r²SCANh run on rhombohedral PbNb2O6 (space group R3m) finished: electronic dielectric constant = 5.19, lowest zone-center optical phonon frequency = -20 cm^-1, frequency of the highest optical mode at the Γ point (LO–TO splitting included) = 937 cm^-1
r²SCANh run on Al2GeS (space group I-42d) finished: electronic dielectric constant = 8.46, lowest zone-center optical phonon frequency = 106 cm^-1, frequency of the highest optical mode at the Γ point (LO–TO splitting included) = 435 cm^-1
r2SCAN meta-GGA run on KNa2GaS3 (space group P2_1/c) finished: electronic dielectric constant = 3.53, lowest zone-center optical phonon frequency = 52 cm^-1, frequency of the highest optical mode at the Γ point (LO–TO splitting included) = 409 cm^-1, mean polar phonon frequency = 144 cm^-1
r2SCAN meta-GGA run on CdAl4As4S (space group R3m) finished: electronic dielectric constant = 7.67, lowest zone-center optical phonon frequency = 42 cm^-1, frequency of the highest optical mode at the Γ point (LO–TO splitting included) = 474 cm^-1
r²SCANh run on beta-HfMo2O8 (space group C2/c) finished: electronic dielectric constant = 4.24, lowest zone-center optical phonon frequency = 70 cm^-1, frequency of the highest optical mode at the Γ point (LO–TO splitting included) = 1052 cm^-1
r2SCAN meta-GGA run on hexagonal Cd(OH)2 finished: electronic dielectric constant = 3.24
r²SCANh run on VSbO5 (space group Cc) finished: electronic dielectric constant = 4.06, lowest zone-center optical phonon frequency = 53 cm^-1, frequency of the highest optical mode at the Γ point (LO–TO splitting included) = 1105 cm^-1, mean polar phonon frequency = 185 cm^-1
r2SCAN meta-GGA run on Hf3SnO8 (space group P1) finished: electronic dielectric constant = 4.46, lowest zone-center optical phonon frequency = 103 cm^-1, frequency of the highest optical mode at the Γ point (LO–TO splitting included) = 781 cm^-1, mean polar phonon frequency = 223 cm^-1
r2SCAN meta-GGA run on Mg2HgTe3 (space group Cc) finished: electronic dielectric constant = 6.61, lowest zone-center optical phonon frequency = 25 cm^-1, frequency of the highest optical mode at the Γ point (LO–TO splitting included) = 275 cm^-1
HSE06, on the structure from r²SCAN+U run on Na2Gd2Ti3O10 (space group I4/mmm) finished: electronic dielectric constant = 4.28
PBE0 run on ilmenite-type MgSnO3 (space group R-3) finished: electronic dielectric constant = 3.42, lowest zone-center optical phonon frequency = 160 cm^-1, frequency of the highest optical mode at the Γ point (LO–TO splitting included) = 706 cm^-1
r2SCAN meta-GGA run on BiCdO2Br (space group I4mm) finished: electronic dielectric constant = 5.27
PBE0 run on BaSr2O3 (space group P-3m1) finished: electronic dielectric constant = 3.48, lowest zone-center optical phonon frequency = 66 cm^-1, frequency of the highest optical mode at the Γ point (LO–TO splitting included) = 454 cm^-1
r²SCANh run on delafossite AgInO2 finished: electronic dielectric constant = 4.74, lowest zone-center optical phonon frequency = 81 cm^-1, frequency of the highest optical mode at the Γ point (LO–TO splitting included) = 655 cm^-1
HSE06 hybrid DFT run on Cs2WO4 (space group Pnma) finished: electronic dielectric constant = 2.52, lowest zone-center optical phonon frequency = -22 cm^-1, frequency of the highest optical mode at the Γ point (LO–TO splitting included) = 961 cm^-1
HSE06 hybrid DFT run on Li7NbO6 (space group P1) finished: electronic dielectric constant = 3.27, lowest zone-center optical phonon frequency = 161 cm^-1, frequency of the highest optical mode at the Γ point (LO–TO splitting included) = 821 cm^-1
r²SCAN+U run on NaMgVO4 (space group Cmcm) finished: electronic dielectric constant = 3.23, lowest zone-center optical phonon frequency = 76 cm^-1, frequency of the highest optical mode at the Γ point (LO–TO splitting included) = 1008 cm^-1, lowest polar transverse optical phonon frequency ωTO = 79 cm^-1, zero-frequency birefringence = 1.947
r²SCANh run on dolomite-type BaTi(BO3)2 (space group R-3) finished: electronic dielectric constant = 3.62, lowest zone-center optical phonon frequency = 90 cm^-1, frequency of the highest optical mode at the Γ point (LO–TO splitting included) = 1424 cm^-1
r²SCANh run on Sn2(PO4)2(SO4) (space group Cc) finished: electronic dielectric constant = 2.53, lowest zone-center optical phonon frequency = -51 cm^-1, frequency of the highest optical mode at the Γ point (LO–TO splitting included) = 1308 cm^-1
r2SCAN meta-GGA run on defect chalcopyrite ZnGa2Te4 finished: electronic dielectric constant = 9.07
r²SCAN0 run on CdF2 (space group P42/mnm) finished: electronic dielectric constant = 2.23, lowest zone-center optical phonon frequency = 30 cm^-1, frequency of the highest optical mode at the Γ point (LO–TO splitting included) = 477 cm^-1; vs experiment: CdF2 (fluorite, Fm-3m): electronic permittivity = 2.4 (80 K)
r2SCAN meta-GGA run on Zn2InPN4 (space group Pmn2_1) finished: electronic dielectric constant = 5.42, lowest zone-center optical phonon frequency = 113 cm^-1, frequency of the highest optical mode at the Γ point (LO–TO splitting included) = 962 cm^-1, mean polar phonon frequency = 383 cm^-1
r²SCANh run on Ga2TeSe2 (space group I41md) finished: electronic dielectric constant = 6.00, lowest zone-center optical phonon frequency = 46 cm^-1, frequency of the highest optical mode at the Γ point (LO–TO splitting included) = 296 cm^-1
PBE0 run on InAsO3 (space group R3m) finished: electronic dielectric constant = 3.35, lowest zone-center optical phonon frequency = 150 cm^-1, frequency of the highest optical mode at the Γ point (LO–TO splitting included) = 777 cm^-1
r²SCAN0 run on Ba3Y4O9 (space group R32) finished: electronic dielectric constant = 3.54, lowest zone-center optical phonon frequency = 10 cm^-1, frequency of the highest optical mode at the Γ point (LO–TO splitting included) = 684 cm^-1
HSE06, on the structure from r²SCAN+U run on La3Mo2O10 (space group P1) finished: electronic dielectric constant = 4.40
r2SCAN meta-GGA run on Ag2SiTe2Se (space group Cmc21) finished: electronic dielectric constant = 9.71
r²SCANh run on NdBi3O6 (space group R3) finished: electronic dielectric constant = 5.37, lowest zone-center optical phonon frequency = 79 cm^-1, frequency of the highest optical mode at the Γ point (LO–TO splitting included) = 582 cm^-1
r²SCANh run on Hf2TiO6 (space group Pbcn) finished: electronic dielectric constant = 4.75, lowest zone-center optical phonon frequency = 65 cm^-1, frequency of the highest optical mode at the Γ point (LO–TO splitting included) = 836 cm^-1
r2SCAN meta-GGA run on Li12ZnNb14O42 (space group P1) finished: electronic dielectric constant = 4.95, lowest zone-center optical phonon frequency = 101 cm^-1, frequency of the highest optical mode at the Γ point (LO–TO splitting included) = 904 cm^-1, lowest polar transverse optical phonon frequency ωTO = 101 cm^-1, zero-frequency birefringence = 1.41
HSE06, on the structure from r²SCAN+U run on Ca3FeSi2O8 (space group Pmc2_1) finished: electronic dielectric constant = 2.92
HSE06, on the structure from r²SCAN+rVV10 run on Mg4MnS5 (space group I-4) finished: electronic dielectric constant = 3.94